First-principles data

* ZrPtS4 (P2/m), -1.5% uniaxial strain along [010]: GW (G₀W₀@PBE) theoretical min. direct gap 1.286 eV
* double perovskite InAgCs2F6 (Fm-3m): MACE-MPA-0 (machine-learned potential) polycrystalline P-wave velocity 3.059 km s⁻¹, speed of sound (shear waves, polycrystal) 1.325 km s⁻¹, Debye temperature from elastic wave velocities 164.6 K